Compound  Space group  Case  Theory  Remark  Result
cubic SrF2  Fm-3m  -0.75% biaxial strain in the (110) plane  HSE06@PBE  -  computed minimum vertical band gap 9.208 eV
CdO2Sr  P4/mmm, no. 123  -  LDA  doubtful: it includes the strain energy of another functional's geometry  mixing energy relative to CdO and SrO in the Fm-3m structure 41.37 meV per atom
Na3YLu2S6  C2/m  -  PBEsol  -  Y–neighbour distance averaged over the 6 closest atoms 2.714 Å; Lu–neighbour distance averaged over the 6 closest atoms 2.674 Å
Al2BAs3  I-4m2  -  PBEsol  -  theoretical density 4.077 g/cm3; average nearest-neighbor distance 2.301 Å; lattice parameter a 3.763 Å; mean distance between the aluminum site and the 4 closest atoms 2.418 Å